Computed values

quaternary Heusler SnCoFeTi | PBEsol+SOC | magnetic moment 0.26 μB per atom
SrNi2F6 (C2/m) | PBEsol | magnetic moment 0.44 μB per atom
tetragonal Fe$_{2}$YGe$_{2}$ (I4/mmm) | PBEsol | magnetic moment 0.22 μB per atom
Ru$_{2}$Mo, (0001) film, thickness of about 13 Å, with substitution of the outermost Ru by Co | HSE12s | magnetic moment 0.92 μB per atom
Fe2Pd8Au (C2/m), (110) surface, 11.2 Å film | r2SCAN | magnetic moment 0.84 μB per atom
tetragonal Ni$_{2}$PtRh (P4mm), (110) slab, film 7.5 angstroms in thickness | mBEEF | magnetic moment 0.70 μB per atom
monoclinic Zn$_{3}$Ni$_{4}$Mn$_{2}$ (C2/m) | PBEsol | magnetic moment 0.84 μB per atom
PdPt$_{2}$Fe$_{3}$, (101) film, approximately 10 Å in thickness, {301}-oriented in the parent tetragonal frame, manganese in place of the outermost platinum | PBEsol | magnetic moment 1.93 μB per atom
rhombohedral TaAlTiNaO$_{6}$ (R3) | WC | magnetic moment 0.10 μB per atom
monoclinic MnKF$_{3}$ (P2$_{1}$/m), (001) slab, film 8.8 angstroms in thickness | HSEsol (remark: not the ground state) | magnetic moment 1.00 μB per atom
FeNi2 (P-62m), (10-10) surface, 5.9 Å film | HSE12 (remark: doubtful: the cells may be in different spin or electronic states, so their differences needn't come from the stated change) | magnetic moment 1.61 μB per atom
Rh2Ni2Cu3 (C2/m) | BEEF-vdW | magnetic moment 0.35 μB per atom
tetragonal FeNi (P4/nmm), (100) slab, film 7.3 angstroms in thickness | PBEsol | magnetic moment 1.66 μB per atom
Fe6PtNi2 (C2/m), (001) surface, 10.5 Å film | HSE06 | magnetic moment 2.28 μB per atom
B1 USb, (001) slab, film 9.1 angstroms in thickness | LDA | magnetic moment 1.28 μB per atom
rhombohedral GdNaSe$_{2}$ (R$\bar{3}$m), (11$\bar{2}$0) slab, film 4.1 angstroms in thickness | r2SCAN | magnetic moment 1.75 μB per atom
NiRh$_{5}$, (110) film, around 8 Å thick, {100} surface in the parent cubic setting, substitutional Co on the outermost Ni sites | PBEsol | magnetic moment 0.34 μB per atom
orthorhombic Ni$_{7}$Pd$_{3}$Fe$_{2}$ (Cmmm) | OFR2 | magnetic moment 0.98 μB per atom
FeCoB (Ima2) | PBEsol | magnetic moment 0.96 μB per atom
tetragonal Co$_{4}$Mn (I4/m), (110) slab, film 3.9 angstroms in thickness | BEEF-vdW | magnetic moment 2.18 μB per atom
hexagonal GaMn$_{3}$Hf$_{2}$ (P6$_{3}$/mmc), (10$\bar{1}$0) slab, film 12.7 angstroms in thickness | HSEsol | magnetic moment 1.57 μB per atom
Fe3Al2 (Fdd2), (100) surface, 4.3 Å film | HISS (remark: doubtful: the cell's symmetry or starting geometry may have kept it from a lower structure) | magnetic moment 1.72 μB per atom
Cu2GaFeS4 (C2) | r2SCAN | magnetic moment 0.61 μB per atom
TiMnO4 (I-4m2), (100) surface, 3.7 Å film | PBEsol | magnetic moment 0.50 μB per atom